Computed values

N2H4 on the (321) surface of molybdenum by RPBE//rev-vdW-DF2 (remark: the same calculation in rev-vdW-DF2 missed its lab check on binding energies) -> ΔG of adsorption at 200 °C and a pressure of 10 Pa, harmonic adsorbate model 0.13 eV, ΔG of adsorption at 300 °C and a pressure of 10 Pa, harmonic adsorbate model 0.38 eV, ΔG of adsorption at 400 °C and a pressure of 10 Pa, harmonic adsorbate model 0.63 eV